DFT results

Calculations on the (0001) surface of TeO3 in R-3c with r2SCAN meta-GGA (remark: may be polar) yield a surface energy of 3.0 J/m2.

Calculations on the (101) surface of SrCaCuScO₃S in P4/nmm with r2SCAN meta-GGA yield a surface energy of 0.9 J/m2.

With r2SCAN meta-GGA, we obtain for the (001) surface of rock-salt YS in Fm-3m a surface energy of 0.7 J/m2.

With r2SCAN meta-GGA, we obtain for the (112̄3) surface of InSnTaS₆ in P312 (remark: perhaps lowered by a distortion) a surface energy of 0.1 J/m2.

With r2SCAN meta-GGA, we obtain for the (01-1) surface of (NH4)3RbSn4Cl12 in P1 (remark: perhaps lowered by a distortion) a surface energy of 0.1 J/m2.

With r2SCAN meta-GGA, we obtain for the (112) surface of T-YTaO4 in I41/a a surface energy of 1.2 J/m2.

With r2SCAN meta-GGA, we obtain for the (410) surface of MoB in Pnma a surface energy of 2.6 J/m2.

Calculations on the (130) surface of Mg₅O₄Te in C2 with r2SCAN meta-GGA (remark: may be polar) yield a surface energy of 0.8 J/m2.

With r2SCAN meta-GGA, we obtain for the (100) surface of Ba4O(O2)3 in P4mm a surface energy of 0.5 J/m2.

Calculations on the (111) surface of Sr₂P₇Br in P2₁3 with r2SCAN meta-GGA yield a surface energy of 0.4 J/m2.

With r2SCAN+rVV10, we obtain for the (110) surface of GaAlSb₂ in I4̄2d a surface energy of 0.7 J/m2.

Calculations on the (112) surface of InVO₄ in Cmcm with r2SCAN meta-GGA yield a surface energy of 0.8 J/m2.